Simulation summary

crystal, space group, case, method, result
trigonal Co2NiSi6, "P-3m1, no. 164", "neutral Si vacancy defect (next to 3 Co, 1 Ni and 6 Si), 36 atoms per supercell", GGA-PBEsol, average displacement of first-nearest-neighbor atoms away from the defect site -0.009 Å; maximum host-atom displacement 0.093 Å
Pb4SSeTe2, C2/m, "(010) surface, 11.0 Å film", r²SCAN, ionisation energy 4.58 eV